Computed values

NbSnS2Se2 (P-3m1); DFT-HSE06; calculated band gap: 0.00 eV
Ir7Sn (Fm-3m), +2.4% uniaxial strain along [110]; HSE12; density of states within about 0.2 eV of the Fermi energy: 0.452 states/eV per atom
NbSiSe (P4/nmm); rev-vdW-DF2; density of states within about 0.2 eV of the Fermi energy: 0.454 states/eV per atom
Hf2S2SeTe (Cm), at 2 GPa; r2SCAN+D3(BJ); V/N: 24.0 Å³ per atom
Ni6Cu5Al (Immm), +2% uniaxial strain along [010]; DFT-PBEsol; V/N: 11.0 Å³ per atom
C4H4As8 (P21/c), at 2 GPa; r2SCAN+D3(BJ); maximum distance from As to its first-shell neighbors: 2.660 Å; relative volume variation: -11.24 %
C4Br4S3 (P-1), biaxially strained by +1.5% in the (010) plane; r2SCAN+D3(BJ); V/N: 23.2 Å³ per atom
Ta3Si5C8 (P3m1); PET-OMat-S (machine-learned potential); V/N: 11.9 Å³ per atom
CuCo4Ru2 (R3m); MACE-MPA-0 (machine-learned potential); enthalpy of formation: 0.17 eV atom⁻¹
PbPt5P (P4/mmm); MACE-MPA-0 (machine-learned potential); K_0: 189 GPa
NbAlBa2O6 (Fm-3m), biaxially strained by +1% in the (111) plane; DFT-PBEsol; V/N: 12.7 Å³ per atom
Pt2MoSe3Te3 (P3m1); DFT-HSE06 (remark: doubtful: it includes the strain energy of another functional's geometry); enthalpy of formation: -0.33 eV atom⁻¹
Ni3CoRu4 (Imm2), at 20 GPa; DFT-PBEsol; total magnetic moment per atom: 0.12 μB/atom
AuNi2InSn4 (P-3m1); HSE12; V/N: 20.4 Å³ per atom
AlIn3P3As (P3m1), (0001) in-plane biaxial strain of -2.25%, no out-of-plane cell relaxation; PET-MAD-S 1.6+D3(BJ) (machine-learned potential); strain energy: 13.41 meV atom⁻¹; mean biaxial stress (tension positive): -4.064 GPa
Co2Ni2Mo3Ta (Fmm2); PET-OMat-S (machine-learned potential); enthalpy of formation: -0.04 eV atom⁻¹
Zn3Ag7 (C2/m), biaxially strained by -1% in the (001) plane; DFT-r2SCAN; maximum distance from Ag to its first-shell neighbors: 2.942 Å; out-of-plane strain normal to (001): 1.387 %
Mn3Co5Ni2 (P3m1); DFT-PBEsol (remark: doubtful); density of states within about 0.2 eV of the Fermi energy: 1.330 states/eV per atom; largest local magnetic moment (spin contribution): 1.599 μ_B
BiSr2SbO6 (R-3), at 12 GPa; DFT-HSE06; relative volume variation: -7.404 %
NiCoZr4Ge2Si2 (Cm); r2SCAN+rVV10 (remark: doubtful: it includes the strain energy of another functional's geometry); enthalpy of formation: -0.91 eV atom⁻¹
SnAg2SSe2 (Cmc21); PET-MAD-S 1.6 (machine-learned potential); K_0: 41 GPa
WTa2Ge2 (P4/mbm); rev-vdW-DF2; V/N: 16.3 Å³ per atom
Ti2HfSSe5 (P3m1); r2SCAN+D3(BJ); V/N: 22.5 Å³ per atom
PSeCl (P21/m); r2SCAN+D3(BJ) (remark: doubtful: it relaxed to a cell whose proportions differ from the given one's by over 8%); calculated band gap: 0.65 eV
Na6Si2O7 (P2/c); HSEsol; calculated band gap: 4.96 eV
BaSrAl4Ge4 (Cmmm), +1.5% shear strain between [100] and [001]; MS1; density of states within about 0.2 eV of the Fermi energy: 0.193 states/eV per atom
TiHf2O5 (Cmc21), at 4 GPa; r2SCAN+D3(BJ); total magnetic moment per atom: 0.25 μB/atom
TaHf2TiSi4 (Pmmm), uniaxial strain ε = +1.5% along [100]; DFT-r2SCAN; a-axis lattice constant: 3.777 Å; b lattice parameter: 4.628 Å; lattice parameter c: 7.464 Å; calculated density: 8.885 g/cm^3; mean nearest-neighbour (NN) spacing: 2.629 Å; minimum distance from Hf to its nearest neighbors: 2.696 Å
Cr3Si-type PtV3; DFT-r2SCAN; enthalpy of formation: -0.49 eV atom⁻¹
Sn3Ge2Si (P3m1), biaxially strained by +1.5% in the (0001) plane; DFT-r2SCAN; a-axis lattice constant: 4.362 Å; lattice parameter c: 21.13 Å; calculated density: 5.050 g/cm^3; mean nearest-neighbour (NN) spacing: 2.612 Å; minimum distance from Ge to its nearest neighbors: 2.405 Å; maximum distance from Ge to its first-shell neighbors: 2.669 Å
AlRu2Ta2 (P4/mbm); DFT-r2SCAN; V/N: 16.5 Å³ per atom
AuK2I3Br2 (P-1); DFT-r2SCAN; V/N: 38.8 Å³ per atom